According to r²SCAN+rVV10, zirconium copper germanide (Zr2CuGe4) in Cmcm, #63 has a density of 7.46 g/cm3, an E_compound − E_competing phases of -6 meV per atom, a cohesive energy of the solid of 5.21 eV/atom and a density of states at the Fermi energy of 0.27 per eV per atom.
At the r²SCAN+rVV10 level, the (314) face of thallium cadmium trichloride in Pnma, #62 shows an E_surf of 0.35 J/m^2.
At the a hydrogen-like model (on r²SCAN+rVV10's band mass) level, a Ge_Sb center in ordered InSb0.75As0.25 in P-43m, #215 (remark: a hydrogen-like estimate) shows a defect acceptor level above the valence band edge of 0.02 eV and a deepest defect transition level, from the nearer of the VBM and CBM of 0.02 eV.
According to DFT (r2SCAN), praseodymium palladium sulfide (PrPd3S4) in Pm-3n, #223 has a shear modulus of 36 GPa and a Young's modulus of elasticity of 96 GPa.